At the r²SCAN+rVV10 shifted to the HSE06 gap level, RbLaPuCl6 (P-31c, trigonal) shows a RI (long-wavelength limit) of 1.85, a high-frequency dielectric constant ε_∞ of 3.41, a RI at 589 nm of 2.27, a Δn (long-wavelength limit) of 0.231, a refractive-index anisotropy at 589 nm of 0.796 and a direct optical absorption onset E_onset at 1 μm⁻¹ of 1.68 eV.